When an O atom (bonded to 3 In and 1 Ga; 2.01 Å from the defect) at interstitial H (charge -1; as a hydroxyl; nearest metals Zn at 2.3 Å, Zn at 2.5 Å, In at 2.5 Å, In at 2.8 Å and Ga at 3.0 Å) in amorphous In-Ga-Zn oxide (In:Ga:Zn = 3:1:1) is calculated with HSE06 on r2SCAN geometries (remark: such values missed their lab check; a learned potential made the glass; metals trap two of the electrons, and in HSE06 such forms are almost never as stable as charge +1; includes a lasting rearrangement of the glass), the quadrupole coupling C_Q of ¹⁷O is 1.57 MHz.

When atomic O adsorbed on bare cubic TaN(100), distorted (θ = 0.65 nm⁻²) is calculated with r2SCAN+rVV10 (remark: a lower magnetic state wasn't used; distant slab atoms move, so it may depend on the cell's size; the thin slab distorts; the surface is metastable, as it has a lower form; a bond of the surface opens), the shortest bond from adsorbate O to surface Ta is 1.94 Å.

When polar o-Hf0.5Zr0.5O2 with 3.12% of the cations replaced by Mg and 1.56% of the O sites left vacant as compensation (epitaxial constraint: polar phase (001), biaxial strain -3%, orientation of lowest energy for this phase, 1 SQS, Zr16Hf15MgO63) is calculated with r2SCAN+rVV10, the effective coordination number of Mg is 5.5, the mean bond length of Mg is 2.099 Å, the effective coordination number of Hf is 6.7, the mean bond length of Hf is 2.119 Å, the effective coordination number of Zr is 6.7 and the mean bond length of Zr is 2.133 Å.

We ran rev-vdW-DF2//r2SCAN+rVV10 on the reaction HexSH → C6H13* + S* + H* (in which further bonds part too; HexSH = hexanethiol) on clean Mo(110) (A = 1.12 nm² per cell) (remark: r2SCAN+rVV10 missed its lab check on barriers; crowded by its periodic images) and found that its activation barrier (from the adsorbed state) is 0.74 eV and its transition-state energy (relative to the separated reactants) is -1.29 eV.